First-principles data

formula & case & theory & remark & result \\
\hline
Zr–O bond cleavage in Zr(OH)3-OZr(OH)3 (a cluster model of ZrO2) by H3PO4 in aqueous solution & no further explicit waters, etchant at 1 mol/L, a path on which the metal first binds the new group & ωB97M-V/C-PCM//B3LYP-D4 & this method missed its lab check; includes the metal's uptake of water; the metal may hold too few waters; forms with a further bridge, which can be much lower, were left out & ΔG_INT4 relative to infinitely separated reactants (bond unbroken, new group other than water bound to the metal), 25 °C -69.4 kJ/mol; Gibbs free energy of the fifth transition state (Zr–O bond cleavage) relative to the separated reactants at 25 °C -18.0 kJ/mol; relative free energy of the product complex (PC) at 25 °C, with the sum of the isolated reactants set to zero -14.5 kJ/mol \\
aqueous cleavage of the Si-N bond of SiCl(OH)2-NHSiH3 (a cluster model of nitride with leftover Cl) by HF with H3PO4 & explicit solvation by 3 extra waters, 1 molar etchant in preassociated form, associative channel & r2SCAN-D4/SMD//B3LYP-D4 & this method missed its lab check & Gibbs free energy change from the separated reactants to the fourth intermediate (an adduct) at 25 °C -17.8 kJ/mol; Gibbs free energy of the fifth transition state (Si–N bond cleavage) relative to the separated reactants at 25 °C 2.7 kJ/mol; relative free energy of the product complex (PC) at 25 °C, with the sum of the isolated reactants set to zero -46.4 kJ/mol \\